Computed values

According to PBE0-D3(BJ)//ωB97X-D3(BJ), the reaction Cr(C₂H₄)(CO)₄(g) + e⁻ → Cr(C₂H₄)(CO)₃(g) + CO⁺(g) + 2e⁻ (remark: not checked against measurements) has a thermochemical threshold energy at 0 K of 15.79 eV.

At the CCSD(T)//ωB97X-D3(BJ) level, the gas-phase dissociative ionization e⁻ + SiMe2(SMe) → SiMe2 + SMe⁺ (rearranged) + 2 e⁻ (remark: not checked against measurements) shows a thermochemical threshold energy at 0 K of 10.54 eV.

At the CCSD(T)//ωB97X-D3(BJ) level, the gas-phase dissociative electron attachment e⁻ + SiMe2(NHtBu) → SiMe2 + NHtBu⁻ (remark: not checked against measurements) shows a thermochemical threshold energy at 0 K of 2.36 eV.

According to PBE0-D3(BJ)//ωB97X-D3(BJ), the gas-phase ion-pair formation e⁻ + NbF5(SMe2) → NbF5⁻ + Me2S⁺ + e⁻ (remark: not checked against measurements) has a thermochemical threshold energy at 0 K of 7.51 eV.

At the PBE0-D3(BJ)//ωB97X-D3(BJ) level, the gas-phase dissociative ionization e⁻ + NbCl4(OtBu) → NbCl3(OtBu)⁺ + Cl + 2 e⁻ (remark: not checked against measurements) shows a thermochemical threshold energy at 0 K of 9.93 eV.

At the PBE0-D3(BJ)//ωB97X-D3(BJ) level, the gas-phase dissociative electron attachment e⁻ + Ti(GeH3)(NMe2)3 → Ti(NMe2)3 + GeH3⁻ (remark: not checked against measurements) shows a thermochemical threshold energy at 0 K of 0.89 eV.

According to CCSD(T)//ωB97X-D3(BJ), the gas-phase dissociative electron attachment e⁻ + AlMe2(Me-amd) → AlMe(Me-amd) + CH3⁻ (Me-amd: N,N'-dimethylacetamidinato) (remark: not checked against measurements) has a thermochemical threshold energy at 0 K of 3.59 eV.

At the CCSD(T)//ωB97X-D3(BJ) level, the gas-phase dissociative ionization e⁻ + AlCl2(dmae) → AlCl2⁺ + dmae + 2 e⁻ (dmae: 2-dimethylaminoethoxo) (remark: not checked against measurements) shows a thermochemical threshold energy at 0 K of 14.13 eV.

At the PBE0-D3(BJ)//ωB97X-D3(BJ) level, the gas-phase ion-pair formation e⁻ + Se(OiPr)2 → Se(OiPr)⁻ + OiPr⁺ (rearranged) + e⁻ (remark: not checked against measurements) shows a thermochemical threshold energy at 0 K of 6.26 eV.

At the ωB97M-V//ωB97X-D3(BJ) level, the gas-phase dissociative ionization e⁻ + AlMe(SMe) → AlMe + SMe⁺ (rearranged) + 2 e⁻ (remark: not checked against measurements) shows a thermochemical threshold energy at 0 K of 10.03 eV.

At the ωB97M-V//ωB97X-D3(BJ) level, the gas-phase dissociative electron attachment e⁻ + CoCp(CO)(py) → CoCp(CO)⁻ + pyridine (py: pyridine) (remark: not checked against measurements; a ground state's spin is unsure; spin-contaminated) shows a thermochemical threshold energy at 0 K of -0.18 eV.

At the CCSD(T)//ωB97X-D3(BJ) level, Cl⁻ formation from gaseous WCl₄(NH₂) by electron-induced ion-pair dissociation, leaving WCl₃(NH₂)⁺ (remark: not checked against measurements) shows a thermochemical threshold energy at 0 K of 7.18 eV.